ZrMnO$_4$ [I4$_1$md] was studied in DFT-r2SCAN, where its energy of the lowest non-altermagnetic order relative to the lowest altermagnetic order equals -7.5 meV per magnetic atom.
Within r2SCAN+U, Mo$_2$LiO$_4$ [Cc] is found to have an energy of the lowest non-altermagnetic order relative to the lowest altermagnetic order of -2.3 meV per magnetic atom.